| crystal | symmetry | system | functional | remark | result |
|---|---|---|---|---|---|
| amorphous Ga-Zn mixed oxide with a molar Ga-to-Zn ratio of 1:2 | - | Zn atom (bonded to 4 O; 3.40 Å from the defect) at an O vacancy holding two H (charge +2; as one H on metal and a hydroxyl; the missing O was bonded to 1 Ga and 3 Zn; nearest metals Ga at 1.9 Å, Zn at 1.9 Å, Zn at 2.1 Å, Zn at 2.8 Å and Zn at 3.3 Å) | DFT-r2SCAN | not checked against measurements; a learned potential made the glass; without the cell's charged background, about 0.2 eV higher per unit of positive charge; with the core hole its sign may differ | Zn 1s binding energy shift in the initial-state approximation, relative to the Zn mean in the pristine film -0.20 eV; Zn 1s BE shift (initial state only, same atom, defective minus pristine) -0.10 eV |
| Si(100)-2×1 slab with the dangling bond of every dimer atom saturated by one H | - | reaction Si-H* + SiHCl3 → Si-Cl* + SiH2Cl2 (ligand's swap with surface hydrogen), A_cell = 1.18 nm² | transition-state theory on rev-vdW-DF2//r²SCAN+rVV10 | not checked against measurements | base-10 logarithm of the forward reaction rate (s⁻¹ per vacant site) for the gaseous reactant at 1 Torr and 100 °C -14.1; base-10 logarithm of the forward reaction rate (s⁻¹ per vacant site) for the gaseous reactant at 1 Torr and 200 °C -10.8; base-10 logarithm of the forward reaction rate (s⁻¹ per vacant site) for the gaseous reactant at 1 Torr and 300 °C -8.6; base-10 logarithm of the forward reaction rate (s⁻¹ per vacant site) for the gaseous reactant at 1 Torr and 400 °C -7.1; log10(kf/s⁻¹) at 100 °C starting from the adsorbed pre-reaction complex -6.6; log10(kf/s⁻¹) at 200 °C starting from the adsorbed pre-reaction complex -2.5 |
| bare Ru(0001) slab | - | H2 adsorbed on a full inhibitor layer of trimethoxy(propyl)silane (bound by Si(nPr)(OMe)3 → SiC6H15O3* + ½ H2; 1.9 per nm²), in-plane cell area 1.57 nm² | rev-vdW-DF2//r²SCAN+rVV10 | r2SCAN+rVV10 missed its lab check on layers' densities and losses; the adsorbed molecule has a nearly broken bond; the reference surface relaxed to a lower form | molecular ΔE_ads (negative for binding) -0.23 eV |
| C49 HfSi2 | - | r2SCAN cell and atomic positions, with b > a > c | LAK | - | specific Sharvin conductance, (111) plane 0.387 ×10¹⁵ S/m² |
| Al6 Re1 | Cmcm, orthorhombic | Al antisite on the Re site | LAK + defect scattering theory | not checked against measurements; only the initial slope, as a whole at.% may add far less; may not be converged with the cell's size | orientationally averaged specific residual resistivity (dilute limit) 152 μΩ cm per at.% |
| rock-salt MgO | - | Cr interstitial defect | r²SCAN with HSE06 band edges | a lower state may be missing | q_max (stable charge states) 3 e; lowest stable charge state q 0.00 e |
| BH(NH2) → B(NH2) + H (gas phase) | - | - | PBE0-D3(BJ)//ωB97X-D3(BJ) | not checked against measurements | D_0 3.14 eV |
| amorphous Si2N2O with 1.7 NH2, 3.4 OH and 3.4 NH per nm² | - | reaction O-H* + MoO2Cl2 → O-MoO2Cl* + HCl at a full inhibitor layer of (dimethylamino)trimethylsilane (bound by SiMe3(NMe2) + H* → SiC3H9* + C2H7N; 2.5 per nm²), 1.18 nm² cell | HSE06-D3(BJ)//r²SCAN+rVV10 | not checked against measurements; its edge-sharing tetrahedra may be unusually reactive; one patch of a glass that a learned potential made; the slab has a lower form | transition-state energy relative to the separated reactants 0.82 eV; activation barrier from the adsorbed state 1.38 eV; ΔEr for forming the adsorbed products from the non-interacting reactants 0.69 eV; reaction energy to the fully separated products, referenced to the separated reactants 0.33 eV |
| bare W(110) slab | - | reaction [C5H4N]* + Ru(EtCp)2 → EtCp* + [C5H4N]Ru(EtCp)* (Ru(EtCp)2 = bis(ethylcyclopentadienyl)ruthenium) at a full inhibitor layer of pyridine (bound by pyridine → C5H4N* + ½ H2; 4.7 per nm²), less one molecule per cell,, 1.48 nm² supercell, gas pressure 10 Pa | transition-state theory on optB88-vdW//r²SCAN+rVV10 | not checked against measurements; from a constrained structure, not a true saddle; with estimated vibrations | log k (base 10, k in s⁻¹) for the surface reaction from the adsorbed state at 250 °C -22.4 |
| gaseous GeH⁻ | - | triplet, anion of: germylidyne radical | ωB97X-D3(BJ) | - | stockholder (Hirshfeld) charge on Ge -0.80 e; stockholder (Hirshfeld) charge on H -0.20 e; net Hirshfeld spin population at the Ge site 1.93; net Hirshfeld spin population at the H site 0.07 |
| rutile GeO2 | P42/mnm | vacancy of Ge next to a vacancy of O, charge -2, atom: O with 2 Ge at 1.74 to 1.76 Å, 2.0 Å from the defect | PBEsol ΔSCF on r²SCAN geometries | such values missed their lab check | O 1s BE shift vs. pristine crystal -2.31 eV |
| reaction GaH3(C2H4)⁺(g, rearranged) → GaH2(C2H4)⁺(g) + H(g) | - | - | ωB97M-V//ωB97X-D3(BJ) | not checked against measurements | reaction energy for dissociation at 0 K 1.54 eV |